Simulation summary

## Hf3TiSe8 [P-3m1], Br substituting for Se (site 3 of 4), 1 in 24
PET-OMat-S+D3(BJ) (machine-learned potential) results
substitution energy: -0.8 eV